DFT (r2SCAN) run on MgCuZn2Se4 (I-42m), -2% uniaxial strain along [100] finished: V/N = 22.9 A^3/atom
DFT (r2SCAN) run on SbVO4 (I41/a, No. 88) (remark: doubtful: two programs disagree under PBEsol) finished: imaginary refractive index (589 nm) = 0.719